According to r2SCAN+rVV10, the band of the O-H stretch of weakly hydrogen-bonded OH bonded to Hf and Si (one mode per cell) at the reacting site before the step (O)2HfCl2* + H2O → (O)2HfCl(OH)* + HCl (earlier: HfCl4 binds at O-H and loses Cl as HCl, then the grafted group loses Cl as HCl to another O-H) on a-SiO2 terminated by OH at an areal density of 4.1 nm⁻² (slab model with a cell area of 1.5 nm²) (remark: such values missed their lab check in r2SCAN+rVV10; one small patch, and a learned potential made the glass) has a harmonic wavenumber of 3645 cm-1 and a harmonic wavenumber with D in place of H of 2654 cm-1.